DFT results

We ran r²SCAN+U on NaAlVCl6 (P-31c) and found that its nearest neighbours (Al–Cl) is 2.34 Å, its nearest neighbours (V–Cl) is 2.49 Å and its nearest neighbours (Na–Cl) is 2.82 Å.

We ran DFT-r2SCAN on Y2Ni (Pnma) and found that its nearest neighbours (Y–Ni) is 2.64 Å.

When K2YCrSe4 (P2/m) is calculated with r²SCAN+rVV10, the nearest neighbours (Cr–Se) is 2.64 Å, the nearest neighbours (Y–Se) is 2.83 Å and the nearest neighbours (K–Se) is 3.16 Å.

When ordered HfGe0.5Si0.5 (P2_1/m) is calculated with DFT-r2SCAN, the nearest neighbours (Si–Si) is 2.47 Å, the nearest neighbours (Ge–Ge) is 2.63 Å, the nearest neighbours (Hf–Ge) is 2.69 Å and the nearest neighbours (Hf–Si) is 2.69 Å.

We ran DFT-r2SCAN on Zr2V4Sn3C3 (C2/c) and found that its nearest neighbours (V–C) is 2.07 Å, its nearest neighbours (Zr–C) is 2.26 Å and its nearest neighbours (V–Sn) is 2.95 Å.

We ran DFT-r2SCAN on Gd4MgIr (F-43m) and found that its nearest neighbours (Gd–Ir) is 2.84 Å, its nearest neighbours (Mg–Mg) is 3.10 Å and its nearest neighbours (Gd–Mg) is 3.36 Å.

When Y4Ga2C (I4/mmm) is calculated with DFT-r2SCAN, the nearest neighbours (Y–C) is 2.44 Å and the nearest neighbours (Y–Ga) is 2.88 Å.

When Au4GaSn (Cmc2_1) is calculated with DFT-r2SCAN, the nearest neighbours (Au–Ga) is 2.61 Å and the nearest neighbours (Au–Sn) is 2.76 Å.

We ran DFT-r2SCAN on Ti3Mn5B2 (P4/mbm) and found that its nearest neighbours (Mn–B) is 2.13 Å, its nearest neighbours (Ti–Mn) is 2.54 Å and its nearest neighbours (Ti–B) is 2.57 Å.

When TiNb6Rh (Cmmm) is calculated with DFT-r2SCAN, the nearest neighbours (Nb–Nb) is 2.79 Å, the nearest neighbours (Nb–Rh) is 2.81 Å and the nearest neighbours (Ti–Nb) is 2.81 Å.

When NbMo2O6 (P4_2nm) is calculated with r²SCAN+U, the nearest neighbours (Nb–O) is 1.96 Å and the nearest neighbours (Mo–O) is 2.01 Å.

We ran r²SCAN+rVV10 on Au2SiS3 (Pnnm) and found that its nearest neighbours (Si–S) is 2.15 Å and its nearest neighbours (Au–S) is 2.32 Å.

We ran DFT-r2SCAN on Cs8Au5At (I-4) and found that its nearest neighbours (Cs–Au) is 3.63 Å and its nearest neighbours (Cs–At) is 3.84 Å.

We ran r²SCAN+U on CsNpF5 (C2/c) and found that its nearest neighbours (Np–F) is 2.11 Å and its nearest neighbours (Cs–F) is 2.95 Å.

When V2RhPtH (P4/mmm) is calculated with DFT-r2SCAN, the nearest neighbours (Rh–H) is 1.91 Å, the nearest neighbours (V–H) is 1.93 Å and the nearest neighbours (V–Pt) is 2.72 Å.

We ran r²SCAN+rVV10 on Au2TcBr6 (C2/c) and found that its nearest neighbours (Tc–Br) is 2.41 Å and its nearest neighbours (Au–Br) is 2.44 Å.

When NiPd3 (I4/mmm) is calculated with DFT-r2SCAN, the nearest neighbours (Ni–Pd) is 2.71 Å and the nearest neighbours (Pd–Pd) is 2.71 Å.

When Pd14AlSn (P4/mmm) is calculated with DFT-r2SCAN, the nearest neighbours (Pd–Al) is 2.71 Å, the nearest neighbours (Pd–Pd) is 2.73 Å and the nearest neighbours (Pd–Sn) is 2.75 Å.

We ran DFT-r2SCAN on Sc4Bi2O (I4/mmm) and found that its nearest neighbours (Sc–O) is 2.11 Å and its nearest neighbours (Sc–Bi) is 3.00 Å.

We ran r²SCAN+rVV10 on C2H8NO6P (P2_1/c) and found that its nearest neighbours (H–O) is 1.01 Å, its nearest neighbours (H–N) is 1.03 Å, its nearest neighbours (C–H) is 1.09 Å, its nearest neighbours (C–O) is 1.22 Å and its nearest neighbours (P–O) is 1.51 Å.

We ran r²SCAN+rVV10 on KNaPdCl6 (P312) and found that its nearest neighbours (Pd–Cl) is 2.33 Å, its nearest neighbours (Na–Cl) is 2.73 Å and its nearest neighbours (K–Cl) is 3.08 Å.

We ran DFT-r2SCAN on LaAg2CuF8 (P-1) and found that its nearest neighbours (Cu–F) is 1.85 Å, its nearest neighbours (Ag–F) is 2.20 Å and its nearest neighbours (La–F) is 2.38 Å.

We ran r²SCAN+rVV10 on C14H15N3O (P21) and found that its nearest neighbours (H–N) is 1.02 Å, its nearest neighbours (C–H) is 1.08 Å, its nearest neighbours (C–O) is 1.25 Å, its nearest neighbours (C–N) is 1.33 Å and its nearest neighbours (C–C) is 1.39 Å.

We ran r²SCAN+U on Np2BrF6 (C2/m) and found that its nearest neighbours (Np–F) is 2.25 Å and its nearest neighbours (Np–Br) is 2.85 Å.

When Cu3SnBr2F6 (C2/m) is calculated with DFT-r2SCAN, the nearest neighbours (Cu–F) is 1.95 Å, the nearest neighbours (Sn–F) is 1.95 Å and the nearest neighbours (Cu–Br) is 2.29 Å.

When PtTi2Te6 (P-31m) is calculated with r²SCAN+rVV10, the nearest neighbours (Pt–Te) is 2.72 Å and the nearest neighbours (Ti–Te) is 2.76 Å.

When Ba2Pt3O8 (R-3m) is calculated with DFT-r2SCAN, the nearest neighbours (Pt–O) is 2.03 Å and the nearest neighbours (Ba–O) is 2.51 Å.

We ran r²SCAN+rVV10 on LiTlPaTe3 (P2_1/m) and found that its nearest neighbours (Li–Te) is 2.76 Å, its nearest neighbours (Pa–Te) is 3.01 Å and its nearest neighbours (Tl–Te) is 3.51 Å.

We ran DFT-r2SCAN on Sc2ZrPt2 (P4/mbm) and found that its nearest neighbours (Sc–Pt) is 2.77 Å and its nearest neighbours (Zr–Pt) is 2.82 Å.

When Ag2CuBrCl3 (R-3m) is calculated with r²SCAN+U, the nearest neighbours (Cu–Cl) is 2.28 Å, the nearest neighbours (Cu–Br) is 2.46 Å and the nearest neighbours (Ag–Cl) is 2.71 Å.

We ran DFT-r2SCAN on YZnGa2 (Cmcm) and found that its nearest neighbours (Ga–Ga) is 2.58 Å, its nearest neighbours (Zn–Ga) is 2.65 Å and its nearest neighbours (Y–Ga) is 2.96 Å.

When Ca2La3Si3O13 (P63/m) is calculated with DFT-r2SCAN, the nearest neighbours (Si–O) is 1.62 Å, the nearest neighbours (La–O) is 2.37 Å and the nearest neighbours (Ca–O) is 2.43 Å.